Calculated properties

r2SCAN ΔSCF predicts that As on Ga's site next to Be on Ga's site in zinc-blende GaAs (F-43m) (charge +1, atom: Be with 4 As at 2.27 to 2.34 Å, part of the defect) (remark: such values missed their lab check, which had only other elements; one k-point can split like atoms by about 0.3 eV; functionals differ on Be's initial-state shifts; less sure, as charge may have moved towards the hole) has a final-state (screening) part of the Be 1s shift (relative to Be on Ga's site at charge -1) of 0.01 eV.